[PBEsol] Os2Al3 [I4/mmm], off-center O on Os's site (remark: not checked against measurements): defect formation energy relative to the lowest-energy O site at the Os-rich limit where a native defect becomes spontaneous = 0.00 eV, defect formation energy relative to the lowest-energy O site at the Al-rich limit where a native defect becomes spontaneous = 0.00 eV, formation energy above that of the most favorable O site, for chemical potentials at the middle of their allowed range = 0.00 eV
[RPBE] lutetium monosilicide [Cmcm], O interstitial defect (O(i)) (remark: not checked against measurements): defect formation energy relative to the lowest-energy O site at the Lu-rich limit where a native defect becomes spontaneous = 0.96 eV, defect formation energy relative to the lowest-energy O site at the Si-rich limit where a native defect becomes spontaneous = 0.00 eV, formation energy above that of the most favorable O site, for chemical potentials at the middle of their allowed range = 0.00 eV